Crystal	Space group	Theory	Remark	E_f [eV per atom]	experiment
rhombohedral GaAl4N2Sb3	No. 160	PBEsol	-	0.03	-
trigonal NbPtSSe3	No. 156	HSE06+D3(BJ)	-	-0.71	-
rhombohedral intermetallic PdCuSn6	No. 148	HSE06	-	-0.03	-
trigonal lead nickel bromide (PbNi2Br6)	No. 162	SCAN	doubtful: it includes the strain energy of another functional's geometry	-0.91	-
rhombohedral mercury cadmium tin sulfide (Hg2CdSn2S5)	No. 160	SevenNet-0 (machine-learned potential)	-	-0.24	-
orthorhombic intermetallic Sc6ZrNb	No. 25	HSE06	doubtful: it includes the strain energy of another functional's geometry	0.03	-
monoclinic CuO	C2/c	r²SCAN	-	-0.74	formation enthalpy -37.1 kcal/mol (298 K)
monoclinic Ti2Si2O7	No. 12	MACE-MPA-0 (machine-learned potential)	-	-2.92	-